Calculated properties

Rb2S (P63/mmc), on the lattice of K2S | DFT (PBEsol) | calculated smallest valence-to-conduction band gap at the same k-point 2.756 eV